Within ωB97X-D3(BJ), gaseous Al(SH)2⁻ (singlet, anion of: bis(sulfanyl)aluminium) is found to have a distance between the central Al atom and a coordinating S atom of 2.323 Å and a bond angle ∠(S–Al–S) of 92 degrees.